Calculated properties

ordered ZnS0.5Se0.5 in Pmm2, orthorhombic, neutral interstitial lithium, supercell of 24 atoms by DFT (r2SCAN) => largest shift of a host atom 0.183 Å
Zn3CdS3Se in Amm2, orthorhombic, neutral interstitial lithium, supercell of 32 atoms by DFT (r2SCAN) => largest shift of a host atom 0.128 Å
Au8Pd4Ca in C2/m, monoclinic, neutral interstitial oxygen, supercell of 26 atoms by DFT (r2SCAN) => largest shift of a host atom 0.571 Å
Y2Ge2Bi in P4/mbm, tetragonal, neutral missing germanium atom, supercell of 30 atoms by DFT (r2SCAN) => largest shift of a host atom 0.333 Å
ordered In0.5Ga0.5P in R-3m, rhombohedral, neutral missing phosphorus atom (next to 1 P), supercell of 32 atoms by DFT (r2SCAN) => largest shift of a host atom 1.479 Å
AlNi2O4 in I41/amd, tetragonal, neutral interstitial boron, supercell of 28 atoms by DFT (r2SCAN) => largest shift of a host atom 0.362 Å
Ga7N2P3As2 in P1, triclinic, neutral nitrogen self-interstitial, supercell of 28 atoms by DFT (r2SCAN) => largest shift of a host atom 0.596 Å
Pd2CuAl3 in P-3m1, neutral O interstitial, 36-atom cell by DFT-PBEsol => largest shift of a host atom 0.479 Å
MgAu2Sn in P4/mmm, neutral B interstitial, 32-atom cell by DFT (r2SCAN) => largest shift of a host atom 0.310 Å
SrPdSb in P63/mmc, neutral Sb interstitial, 24-atom cell by DFT (r2SCAN) => largest shift of a host atom 1.565 Å
ordered In4.5Ga0.5Sn in P4/mmm, tetragonal, neutral gallium self-interstitial, supercell of 24 atoms by DFT-PBEsol (remark: doubtful: a label or description may not fit the structure that was computed) => largest shift of a host atom 3.559 Å
ZnY8Te4Se3 in R-3m, rhombohedral, neutral tellurium self-interstitial, supercell of 32 atoms by DFT (r2SCAN) => largest shift of a host atom 2.644 Å
La2Rh3AuGa4 in P-4m2, neutral O interstitial, 30-atom cell by DFT (r2SCAN) => largest shift of a host atom 0.202 Å
PdCa3Ba in Pm-3m, cubic, neutral interstitial boron, supercell of 40 atoms by DFT (r2SCAN) => largest shift of a host atom 0.228 Å
GaIn7Se6S2 in P1, triclinic, neutral gallium self-interstitial, supercell of 32 atoms by r2SCAN+D3(BJ) => largest shift of a host atom 0.290 Å
SrPdRhGe2 in P4/nmm, neutral N interstitial, 30-atom cell by DFT (r2SCAN) => largest shift of a host atom 0.269 Å
Ga4YLa3 in P4/mmm, tetragonal, neutral interstitial carbon, supercell of 32 atoms by DFT (r2SCAN) => largest shift of a host atom 0.080 Å
Al2Mo in Cmcm, orthorhombic, neutral interstitial oxygen, supercell of 36 atoms by DFT (r2SCAN) => largest shift of a host atom 0.149 Å
Pt9RuMg2 in P4/mmm, tetragonal, neutral interstitial boron, supercell of 24 atoms by DFT (r2SCAN) => largest shift of a host atom 0.174 Å
Ba3Sb2P in P-62m, hexagonal, neutral missing antimony atom, supercell of 36 atoms by DFT (r2SCAN) => largest shift of a host atom 0.833 Å
Ga2Sr5Sb in Fmmm, orthorhombic, neutral antimony on the gallium site, supercell of 32 atoms by DFT (r2SCAN) => largest shift of a host atom 0.150 Å
Ni6Ti5Mg in C2/m, monoclinic, neutral missing titanium atom (site 1 of 3), supercell of 24 atoms by DFT (r2SCAN) => largest shift of a host atom 1.156 Å
KH in Fm-3m, cubic, neutral hydrogen self-interstitial, supercell of 32 atoms by DFT (r2SCAN) => largest shift of a host atom 1.143 Å
In4Ir4Ba3 in I-42m, tetragonal, neutral interstitial nitrogen, supercell of 33 atoms by DFT (r2SCAN) => largest shift of a host atom 0.182 Å